DFT results

Calculations on Y3ScPt12 [P4/mmm] with DFT-r2SCAN yield a real part of the dielectric function at 633 nm of 22 and an imaginary part of the dielectric constant at a wavelength of 633 nm of 22.
Calculations on Y3Ni2Sn7 [Cmmm] with DFT-r2SCAN yield a real part of the dielectric function at 633 nm of -4.0 and an imaginary part of the dielectric constant at a wavelength of 633 nm of 21.
Calculations on Ag2Ga3Sn [Cmcm] with DFT-r2SCAN yield a real part of the dielectric function at 633 nm of -30 and an imaginary part of the dielectric constant at a wavelength of 633 nm of 27.
Calculations on Ta4NiP [I422] with DFT-r2SCAN yield a real part of the dielectric function at 633 nm of 3.6 and an imaginary part of the dielectric constant at a wavelength of 633 nm of 20.
With DFT-r2SCAN, we obtain for IrPdZn4 [C2/m] a real part of the dielectric function at 633 nm of -7.4 and an imaginary part of the dielectric constant at a wavelength of 633 nm of 13.
With DFT-r2SCAN, we obtain for SrPdAl11 [C2/m] a real part of the dielectric function at 633 nm of -25 and an imaginary part of the dielectric constant at a wavelength of 633 nm of 30.
With DFT-r2SCAN, we obtain for Ni6GaSi [P4/mmm] a real part of the dielectric function at 633 nm of -14 and an imaginary part of the dielectric constant at a wavelength of 633 nm of 27.
With DFT-r2SCAN, we obtain for CuAu6Zn [P4/mmm] a real part of the dielectric function at 633 nm of -12 and an imaginary part of the dielectric constant at a wavelength of 633 nm of 3.9.